Within PBEsol, interstitial oxygen at the (101)/[010] symmetric tilt boundary in θ-phase CuAl2 (solute coverage of one atom per 0.92 nm²) (remark: not checked against measurements; a lower structure of the clean boundary exists) is found to have a change in ideal work of separation per segregant atom, Rice-Wang thermodynamic model, segregant at its most favourable site on either fracture surface (negative if embrittling) of 0.30 eV.
Within CCSD(T)//ωB97X-D3(BJ), the splitting of a free CrOBr3 molecule into neutral CrBr3 and O fragments (remark: not checked against measurements; some of this molecule's thresholds have a large triples correction) is found to have a dissociation energy at 0 K of 4.53 eV.